Within r²SCAN, Pt3Sn/O-terminated diamond (001) is found to have an interface energy of -0.27 J/m².
Within r²SCAN, Nb3Sn/O-terminated diamond (111) is found to have an interface energy of -3.72 J/m².
Pt2Ga3 on Ge(110) was studied in r²SCAN, where its interface energy equals 0.79 J/m².
Within r²SCAN, TaSi2 on In2AsP(110) is found to have an interface energy of 1.49 J/m².
TaNi2Ga/BAs (001) was studied in r²SCAN, where its interface energy equals 0.89 J/m².
Within r²SCAN, ZrSi2/Si (001), with W segregation is found to have an interface energy of 1.10 J/m².
ZrB2 on α-Ga2O3(11-20) was studied in r²SCAN, where its interface energy equals -1.49 J/m².
Within r²SCAN, TiTe/3C-SiC (110) is found to have an interface energy of 1.85 J/m².
Within r²SCAN, Sc5Pb3/AlN (000-1) is found to have an interface energy of 0.74 J/m².
TiSe/6H-SiC (0001) was studied in r²SCAN, where its interface energy equals 1.84 J/m².
Within r²SCAN, NbCr2 on 6H-SiC(0001) is found to have an interface energy of 1.66 J/m².
Within r²SCAN, NiSi on β-Ga2O3(010) is found to have an interface energy of 0.31 J/m².
La on Ga2AsSb(001) was studied in r²SCAN, where its interface energy equals -4.08 J/m².
Within r²SCAN, YNi/ZnSe (001) is found to have an interface energy of -1.35 J/m².
Within r²SCAN, Rh3Se8/AlAs (001) is found to have an interface energy of -0.14 J/m².
Within r²SCAN, Ta2Ni/AlN (0001) is found to have an interface energy of 2.66 J/m².
Within r²SCAN, AgZn/ZnSe (110) is found to have an interface energy of 0.91 J/m².
NiSi/Si (001), with N segregation was studied in r²SCAN, where its interface energy equals 1.13 J/m².
Hf2Au/3C-SiC (110) was studied in r²SCAN, where its interface energy equals 1.63 J/m².
SrGe/Si (001) was studied in r²SCAN, where its interface energy equals 0.52 J/m².
Within r²SCAN, NiZn/4H-SiC (000-1) is found to have an interface energy of 1.32 J/m².
Within r²SCAN, TaMoN on O-terminated diamond(111) is found to have an interface energy of -6.99 J/m².
TaIr3/AlGaN2 (0001) was studied in r²SCAN, where its interface energy equals 1.83 J/m².
YRh/AlGaN2 (10-10) was studied in r²SCAN, where its interface energy equals 0.32 J/m².